Simulation summary

The initial uptake of bis(2,4-dimethylpentadienyl)ruthenium with no inhibitor on a-Si₃N₄ (4.3 NH₂/nm², 4.3 NH/nm²) vs. a-SiO₂ (4.1 OH/nm²) (gas-phase precursor at a pressure of 10 Pa) was studied in transition-state theory on optB88-vdW//r2SCAN+rVV10 (no better than guessing on published processes) (remark: r2SCAN+rVV10 missed its lab check on sticking probabilities; first steps on ideal surfaces, not a film's selectivity; one patch of a glass that a learned potential made; the slab has a lower form; this approach missed its lab check on selectivity; uptake on SiO2 is rough), where its log10(R_Si₃N₄/R_SiO₂) for uptake at 250 °C equals -3.5 and its log10(R_Si₃N₄/R_SiO₂) for uptake at 350 °C equals -2.5.